Compound & Symmetry & System & Theory & Remark & Result \\
\hline
ordered NiCoSi0.75Ge0.25 & Pm, monoclinic & cell parameters taken from Pt4Co4Si3Ge & HSE06 & - & density of states within about 0.4 eV of the Fermi level 0.306 states/eV per atom; spin polarisation near the Fermi level -6.46 %; largest spin moment on one atom 1.861 μB \\
Fe5Ge7 & I4mm & - & MS-PBEl & - & density of states within about 0.4 eV of the Fermi level 0.471 states/eV per atom; spin polarisation near the Fermi level -42.99 %; largest spin moment on one atom 1.826 μB \\
Ag2Au9Co & C2/m, monoclinic & - & mBEEF & - & density of states within about 0.4 eV of the Fermi level 0.347 states/eV per atom; spin polarisation near the Fermi level -25.66 %; largest spin moment on one atom 2.169 μB \\
AlNi3Pd3Ti5 & Imm2, orthorhombic & external pressure of 9 GPa & PBEsol & - & density of states within about 0.4 eV of the Fermi level 1.016 states/eV per atom \\
ordered Cu2Al0.5In0.5S3 & Cm, monoclinic & -1% axial strain in the [001] direction & r2SCAN & - & density of states within about 0.4 eV of the Fermi level 0.516 states/eV per atom; energy relative to the unstrained cell 0.449 meV/atom; uniaxial stress, positive in tension -0.778 GPa \\
La9Mn2Sn3 & P-3m1, trigonal & - & BLYP & - & density of states within about 0.4 eV of the Fermi level 0.753 states/eV per atom \\
Pd6CoSi7 & P4/mmm & on the lattice of Ni6CoSi7 & HSE06 & - & density of states within about 0.4 eV of the Fermi level 0.213 states/eV per atom \\
AlIn & Pmmn & - & PBEsol & doubtful: the k-mesh, or the interpolation on it, may be too coarse & density of states within about 0.4 eV of the Fermi level 0.440 states/eV per atom \\
CoPdFe6Pt2Ni6 & Cm & - & SOGGA11 & - & density of states within about 0.4 eV of the Fermi level 1.180 states/eV per atom; spin polarisation near the Fermi level -41.21 %; largest spin moment on one atom 2.687 μB \\
Ag12In3Ni & P4/mmm, tetragonal & +1.2% axial strain in the [001] direction & PBEsol & - & density of states within about 0.4 eV of the Fermi level 0.356 states/eV per atom; energy relative to the unstrained cell 0.267 meV/atom; uniaxial stress, positive in tension 0.607 GPa \\
CCo2 & Pbcn, orthorhombic & - & HSE06 & - & density of states within about 0.4 eV of the Fermi level 0.548 states/eV per atom \\
Ni3P4PdTi2Zr & Pm, monoclinic & - & r2SCAN & - & density of states within about 0.4 eV of the Fermi level 0.399 states/eV per atom \\
PdPtSi & Pnma, orthorhombic & - & PBEsol & - & density of states within about 0.4 eV of the Fermi level 0.181 states/eV per atom \\
ordered Zr0.5Ti2.5S4 & Cmmm, orthorhombic & +3% strain along the [001] axis, no transverse cell relaxation & optB88-vdW & - & density of states within about 0.4 eV of the Fermi level 0.796 states/eV per atom \\
ordered BaSn0.75Ge2.25 & Cm, monoclinic & - & r2SCAN & - & density of states within about 0.4 eV of the Fermi level 0.386 states/eV per atom \\
Mo2S8TaZr & Pmm2, orthorhombic & -1% isotropic strain within the (010) plane & rev-vdW-DF2 & - & density of states within about 0.4 eV of the Fermi level 0.535 states/eV per atom; energy relative to the unstrained cell 2.910 meV/atom; mean in-plane stress, positive in tension -2.327 GPa \\